DFT results

When a F dopant on a N site (F_N) in H-phase Ti2AlN (substitution level 1/8) is calculated with r²SCAN+rVV10, the density of states within about 0.4 eV of the Fermi level is 0.443 states/eV per atom.
When Ta2WPt [Ama2] is calculated with TPSS (remark: doubtful: it includes the strain energy of another functional's geometry), the energy of formation is -0.25 eV/atom.